Calculated properties

Task: estimate the TASK on r2SCAN geometries result for a 3C-SiC crystal (F-43m) with 1.8×10²¹ tin atoms per cubic centimeter incorporated on 3.7% of its silicon sites (neutral dopants on a regular lattice, r2SCAN cell of the dopant-free crystal, SOC off) (remark: not checked against measurements).
Answer: E_V(doped) − E_V(undoped) with the host cores aligned 0.061 eV, valence-band-edge spectral weight after doping 88 %, VBM weight on Sn 5.3 %, conduction-band shift ΔE_c relative to the undoped crystal, aligned at the host cores 0.018 eV, remaining spectral weight at the bottom of the conduction band 98 % and proportion of the CBM wavefunction residing on Sn 4.9 %

Q: What does rev-vdW-DF2 give for an ordered monolayer of the aminosilane C16H37NSi (O-H* + R-SiMe2(NMe2) → O-SiMe2R* + HNMe2, R = dodecyl) on SiO2(101) (α-cristobalite, 4.9 single Si-OH/nm²) (molecular coverage 2.45 nm⁻², 2 per periodic cell) (remark: this kind of calculation missed its lab check; such tilts were far too large)?
A: The average cant angle of the tails, measured from the surface normal is 62.5 °.

Task: estimate the HISS result for a substitutional copper atom in Si-I (N↑ − N↓ equivalent to 1 μB at q = 0 and 0 μB at q = -1) (remark: the spin is unsure; a lower electronic state was found; such values missed their lab check).
Answer: vertical photoluminescence energy for electron capture at charge 0 0.28 eV, vertical photoionization energy for electron emission from charge state -1 0.97 eV, photon energy of vertical emission on hole capture at charge -1, if radiative 0.45 eV and E_abs for hole photoemission to the valence band from q = 0 (vertical) 1.14 eV

Task: estimate the ωB97M-V//ωB97X-D3(BJ) result for the gas-phase dissociative electron attachment e⁻ + Ru(allyl)I(CO) → Ru(allyl)(CO) + I⁻ (remark: not checked against measurements).
Answer: 0 K thermochemical limit for the reaction -0.22 eV

Task: estimate the B2GP-PLYP-D3(BJ)//ωB97X-D3(BJ) result for the gas-phase dissociative electron attachment e⁻ + Si(nPr)Cl3 → Si(nPr)Cl2 + Cl⁻ (remark: not checked against measurements).
Answer: 0 K thermochemical limit for the reaction 1.22 eV

Q: What does PBEsol on r2SCAN+rVV10 geometries give for a freestanding (101)-oriented HfO2 thin film 7 cation layers thick, cut from the ferroelectric orthorhombic Pca2_1 phase (c as the polar axis, unpassivated) (remark: not checked against measurements; includes the effect of the field from its faces' net charge; it may have no barrier to the lower form; only metastable)?
A: The slab energy in excess of the bulk crystal divided by the total area of both surfaces is 1.937 J m⁻² and the energy with respect to the bulk monoclinic (P21/c) phase is 688.6 meV per cation.

Task: estimate the r2SCAN result for an O atom (bonded to 2 In and 1 Ga; 3.40 Å from the defect) at an O vacancy holding one H (charge +1; as H on metal; the missing O was bonded to 3 In and 1 Zn; nearest metals Zn at 1.8 Å, In at 2.1 Å, In at 2.4 Å, In at 2.5 Å and Ga at 3.6 Å) in non-crystalline InGaZnO4 (remark: such values missed their lab check; a learned potential made the glass).
Answer: ¹⁷O NMR quadrupolar coupling parameter C_Q 5.15 MHz and quadrupole asymmetry parameter η 0.15

Q: What does HISS give for interstitial F in amorphous In-Ga-Zn oxide (In:Ga:Zn = 3:2:1) (at a site where it rests at charge -1 as a fluoride ion, with F bonded to Zn at 2.09 Å, In at 2.15 Å, In at 2.34 Å, Fermi level at the conduction band minimum, against ½F2) (remark: a learned potential made the glass; not checked against measurements; one site in one model)?
A: The formation energy in charge state -1 is -3.84 eV.

Q: What does rev-vdW-DF2 give for adsorbed SiCl2I2 on Si-terminated CoSi2(111)?
A: The intramolecular Cl–Si bond length of the adsorbed species is 2.05 Å and the intramolecular Si–I bond length of the adsorbed species is 2.45 Å.

Q: What does r2SCAN give for an additional O atom in a-Ta4N (averaged over cells) (remark: not checked against measurements; a most stable site has a host atom moved to another place, and a lower one may have been missed; a learned potential made the glass)?
A: The zero-point correction to the solution energy at the most stable site (from triplet O2 gas) is 0.04 eV and the zero-point correction to the activation energy of diffusion is -0.02 eV.

Q: What does DD-RSH-CAM give for interstitial Ta in AlSb [F-43m] (remark: a lower state may be missing; spin-orbit coupling matters here, and is left out; less sure for a partly filled d or f shell; this method missed its lab check)?
A: The transition level ε(+/2+) measured from the VBM is 0.67 eV, the transition level ε(+/2+) measured down from the CBM is 1.12 eV, the transition level ε(0/+) measured from the VBM is 1.05 eV, the transition level ε(0/+) measured down from the CBM is 0.74 eV, the transition level ε(-/0) measured from the VBM is 1.41 eV and the transition level ε(-/0) measured down from the CBM is 0.38 eV.

Q: What does scalar-relativistic ωB97M-V give for an isolated pair of neutral Co and Tc atoms (lowest electronic state found, spin-unrestricted) (remark: unlike r2SCAN's)?
A: The number of unpaired electrons (n_α − n_β) at r = 0.35 Å is 0.00, the number of unpaired electrons (n_α − n_β) at r = 0.6 Å is 2, the number of unpaired electrons (n_α − n_β) at r = 1.5 Å is 0.00 and the number of unpaired electrons (n_α − n_β) at r = 1.8 Å is 6.

Q: What does r2SCAN + a Boltzmann size-effect model give for SrCu2Ga [R-3m] (monocrystalline with (10-10) top facet, current flow in the plane of that facet and normal to [-12-10], zero surface specularity) (remark: not checked against measurements; its bulk resistivity comes from a calculation that missed its lab check)?
A: The resistivity at 295 K for a film thickness of 5 nm is 147 μΩ-cm, the resistivity at 295 K for a film thickness of 10 nm is 118 μΩ-cm and the resistivity at 295 K for a film thickness of 20 nm is 99.5 μΩ-cm.

Q: What does r2SCAN+rVV10 give for polar orthorhombic (Pca21) ZrO2 with Sc on 6.25% of the cation sites and compensating vacancies on 1.56% of the O sites (film orientation (111), biaxial strain 0%, alloy model: one Zr30Sc2O63 SQS, domain state: single, tensor axes: 1 = long axis, 3 = P direction from the fluorite reference) (remark: not checked against measurements)?
A: The elastic stiffness coefficient c44 (Voigt notation) is 81 GPa, the elastic stiffness coefficient c55 (Voigt notation) is 81 GPa and the elastic stiffness coefficient c66 (Voigt notation) is 115 GPa.

Task: estimate the scalar-relativistic Hartree-Fock result for a pair of neutral Cr and Kr atoms in vacuum (head-on impact, CM-frame energies, lowest electronic state obtained) (remark: not checked against measurements).
Answer: turning-point distance for a collision energy of 1000 eV 0.565 Å and turning-point distance for a collision energy of 3000 eV 0.3904 Å

Q: What does HSE06 on r2SCAN geometries give for an In atom (bonded to 6 O at 2.09 to 2.40 Å) in amorphous multicomponent oxide with In, Ga and Zn cations in a mole ratio of 4:2:3 (defect-free quenched configuration #5) (remark: such values missed their lab check, which had only other elements; a learned potential made the glass)?
A: The ¹¹⁵In NQCC (C_Q) is 207 MHz.

Q: What does HSE06 give for a missing arsenic atom in zincblende GaAs (N↑ − N↓ equivalent to 1 μB at q = 0 and 0 μB at q = -1) (remark: one charge is never the lowest (negative U); such energies were too low in their lab check)?
A: The vertical photoionization energy for electron emission from charge state -1 is 1.13 eV and the photon energy of vertical emission on hole capture at charge -1, if radiative is 0.22 eV.

Q: What does ωB97M-V//PBE0-D3(BJ) give for the gas-phase reaction InMe2(NHMe) → InHMe2 + HN=CH2 (remark: not checked against measurements)?
A: The enthalpy of activation at 298 K (one step) is 141.2 kJ mol⁻¹, the one-step activation free energy at 298 K and 1 bar is 146 kJ mol⁻¹, the one-step activation free energy at 500 K and 1 bar is 148 kJ mol⁻¹ and the one-step activation free energy at 700 K and 1 bar is 151 kJ mol⁻¹.

Task: estimate the r2SCAN+rVV10 result for tetrakis(dimethylamido)hafnium adsorbed on a full inhibitor layer of butanal (bound by butanal → C4H7O* + H*; 3.8 per nm²) on clean C54-TiSi2(001) (cell footprint 1.57 nm²) (remark: the inhibitors move aside, over an unknown barrier; the slab has a lower form).
Answer: shortest hafnium–hydrogen distance, from the molecule to an inhibitor 3.07 Å, Δz of the precursor's Hf from the undisturbed layer's top heavy atom, positive above it 1.4 Å and Bader net charge of the adsorbate 0.01 e

Task: estimate the HSE06 result for H_i near the interfaces of the HfO2/SiO2/Si(110) stack (2.3 Å into the amorphous HfO2 from interface 3, the second interface of SiO2 with HfO2, bonded to 1 O at charge +1, bonded to 3 Hf at charge -1) (remark: one site in one model; shallow levels aren't counted; its depth differs with its charge).
Answer: defect charge stable across the Si bandgap 1 e

Task: estimate the r2SCAN+rVV10 on rescaled rev-vdW-DF2 geometries result for H diffusion into the Sc-terminated ScSi(010) surface (axes c < a < b, 1.7 H atoms/nm², from its most stable site up to 2.15 Å deep to that 2.15 to 4.3 Å deep) (remark: not checked against measurements; run without spin, though it may be magnetic).
Answer: overall energy barrier without zero-point correction 0.28 eV

Task: estimate the r2SCAN+rVV10//rev-vdW-DF2 result for atomic hydrogen adsorbed as a layer on Al/Ni-terminated NiAl(110) (0.94 nm² of surface per periodic cell) (remark: not checked against measurements).
Answer: E_f per adsorbate at 14.9 nm⁻² (average, referenced to H2(g)) -0.25 eV and E_f per adsorbate at 17.0 nm⁻² (average, referenced to H2(g)) -0.22 eV

Q: What does ωB97M-V//ωB97X-D3(BJ) give for gaseous SiCl3(OH) (name: trichloro(hydroxy)silane) (remark: not checked against measurements)?
A: The vertical ionization energy is 11.77 eV, the adiabatic ionization energy is 11.18 eV, the adiabatic electron affinity is 0.41 eV and the anion VDE is 2.70 eV.

Task: estimate the detailed balance with unit sticking on RPBE//rev-vdW-DF2 result for MoOI adsorbed on Mo/Si-terminated tetragonal MoSi2(110) (remark: the same calculation in rev-vdW-DF2 missed its lab check on binding energies).
Answer: log10 k_des (s⁻¹) at 200 °C -25.2, log10 k_des (s⁻¹) at 300 °C -17.5 and log10 k_des (s⁻¹) at 400 °C -12.2